Computed values

- C in-diffusion saddle point at the (110)-oriented Mo surface, 1.8 C atoms/nm², between its most stable site up to 2.15 Å deep and that 2.15 to 4.3 Å deep: rev-vdW-DF2 vibrational frequency of C in the fixed host (lower of two modes across the path) 651 cm⁻¹, vibrational frequency of C in the fixed host (higher of two modes across the path) 666 cm⁻¹
- C in-diffusion saddle point at the (110)-oriented W surface, 1.8 C atoms/nm², between its most stable site up to 2.15 Å deep and that 2.15 to 4.3 Å deep: rev-vdW-DF2 vibrational frequency of C in the fixed host (lower of two modes across the path) 716 cm⁻¹, vibrational frequency of C in the fixed host (higher of two modes across the path) 730 cm⁻¹
- one carbon atom introduced into the amorphous W₂N structure, in one cell, at the most stable site, with nearby atoms W 2.12, W 2.14, W 2.16, W 2.17, W 2.18, W 2.19 Å away: r2SCAN (remark: a learned potential made the glass) vibrational frequency of C in the fixed host (lowest of three modes) 557 cm⁻¹, vibrational frequency of C in the fixed host (middle of three modes) 607 cm⁻¹, vibrational frequency of C in the fixed host (highest of three modes) 645 cm⁻¹
- subsurface carbon occupying an interstitial position in Rh(100), 1.7 C atoms/nm², most stable site up to 2.15 Å deep: rev-vdW-DF2 vibrational frequency of C in the fixed host (lowest of three modes) 551 cm⁻¹, vibrational frequency of C in the fixed host (middle of three modes) 564 cm⁻¹, vibrational frequency of C in the fixed host (highest of three modes) 567 cm⁻¹